r2SCAN gives the (100) surface of BeZnSi2As4 (I-4) a surface energy of 0.90 J/m2. r2SCAN+U predicts that monoclinic AlTi$_3$O$_8$ (P2/m) (remark: the magnetic order is undecided) has a largest atomic moment of 0.12 μB, a magnetisation of 0.05 T, a size of the spin polarisation at Fermi level of 41 % and a lead of parallel spins over the best other order of 1 meV per magnetic atom. HSE06 gives monoclinic Ge$_2$Ta$_2$O$_9$ (C2/c) a calculated least direct gap of 4.61 eV. HSE06 predicts that orthorhombic ScAlSeS$_2$ (Cmc2$_1$) has a calculated band gap of 2.65 eV. r2SCAN gives the (1 0 0) surface of tetragonal Sr$_{10}$Ca$_2$Ga$_4$Al$_{10}$O$_{32}$Te (I$\bar{4}$) a surface energy of 1.03 J/m2. r2SCAN+rVV10 gives cubic BeWH$_4$CO$_4$ (F$\bar{4}$3m) a bulk modulus of 93 GPa. LDA gives the (0001) surface of hexagonal TiPd$_3$ (P6$_3$/mmc) a surface energy of 1.94 J/m2. r2SCAN predicts that tetragonal ScCu$_2$Si$_2$ (I4/mmm) has a shear modulus of 74 GPa and a Young's modulus of 188 GPa. r2SCAN predicts that Ti31N38 (P-4m2) has a shear modulus of 53 GPa and a Young's modulus of 135 GPa. r2SCAN+rVV10 predicts that monoclinic CaYGaGeO$_6$ (P2$_1$) has a shear modulus of 102 GPa and a Young's modulus of 261 GPa. r2SCAN predicts that cubic BaPtZn (P2$_1$3) has a density of 8.17 g/cm³, an energy above competing phases of 27 meV/atom, a cohesive energy of 3.77 eV/atom and a states at Fermi level of 0.46 per eV per atom. r2SCAN gives triclinic KPt$_7$CuHgSi$_8$ (P1) a formation energy of -0.56 eV/atom. r2SCAN gives monoclinic Na$_2$HgSiO$_4$ (Pc) a calculated band gap of 2.03 eV. HSE06 predicts that tetragonal BaAg$_2$GeS$_4$ (I$\bar{4}$2m) has a calculated least direct gap of 2.16 eV. r2SCAN+U predicts that cubic MnF$_2$ (Fm$\bar{3}$m) has a density of 4.46 g/cm³ and an energy above competing phases of 27 meV/atom. Measurements on MnF2 (P42/mnm) find a density of 3.98 g/cm³ (single crystal). HSE06 with spin-orbit coupling gives K2CuBi (Cmcm) an excess of the least direct gap over the band gap by HSE06 with spin-orbit coupling of 0.25 eV and a narrowing of HSE06's band gap by spin-orbit coupling of 0.19 eV. r2SCAN predicts that KTe2 (I4/mcm) has a formation energy of -0.64 eV/atom. r2SCAN gives La2Ni5P5 (I4/mmm) a density of 6.28 g/cm³, an energy above competing phases of 46 meV/atom, a cohesive energy of 4.94 eV/atom and a states at Fermi level of 0.65 per eV per atom. HSE06 predicts that orthorhombic RbHgF$_3$ (Pnma) has a calculated band gap of 2.58 eV. r2SCAN+rVV10 predicts that rhombohedral HgTi$_4$Se$_8$I (R3m) (remark: the magnetic order is undecided) has a net magnetic moment of 0.07 μB/atom. r2SCAN predicts that monoclinic Rb$_2$Lu$_2$Ti$_3$O$_{10}$ (Pc) has a share of the equilibrium shape on its main form of face of 77 %. r2SCAN+rVV10 predicts that tetragonal ordered KIn$_{0.5}$Ga$_{0.5}$Te$_2$ (I$\bar{4}$2m) has a volume of 32.8 Å³/atom. r2SCAN+rVV10 predicts that Hf9Co6Sb10 (P-4) has a density of 10.08 g/cm³, an energy above competing phases of 99 meV/atom and a cohesive energy of 5.30 eV/atom. r2SCAN predicts that hexagonal SiI$_2$ (P6$_3$/m) has an electronic permittivity by r2SCAN of 3.29. HSE06 gives rock-salt MgS a calculated least direct gap of 4.86 eV. r2SCAN with independent particles and HSE06's gap predicts that orthorhombic SnO(SO$_4$) (Pnma) (gap: HSE06, wavelength: 589, thickness: 500) has a spread of the onset of absorption between polarisations of 0.69 eV, an absorption coefficient at 589 nm of 0.00 per μm, a limiting solar efficiency of a film 500 nm thick of 0.0 %, an electronic permittivity by independent particles of 2.82 and a Abbe number of 54.6. r2SCAN predicts that tetragonal CsSc$_4$Ir$_{12}$Zn$_2$Ge$_2$ (I4/mmm) has a net magnetic moment of 0.00 μB/atom. r2SCAN+rVV10 gives Th2CdZnAs2N2 (R3m) a net magnetic moment of 0.00 μB/atom. r2SCAN gives the (12$\bar{3}$2) surface of rhombohedral Zr$_2$WRe$_3$ (R$\bar{3}$m) a surface energy of 3.13 J/m2. HSE06 predicts that RbLi2Bi2SbTe3Se3 (C2/m) has a calculated least direct gap of 1.70 eV and a calculated band gap with spin-orbit coupling of 0.93 eV. r2SCAN+rVV10 predicts that the (2 1 0) surface of monoclinic VO(NO$_3$)$_3$ (P2$_1$/c) has a surface energy of 0.13 J/m2. r2SCAN gives NiIrAs2Se2 (Pc) an energy above competing phases of 24 meV/atom, a cohesive energy of 4.20 eV/atom and a states at Fermi level of 0.09 per eV per atom.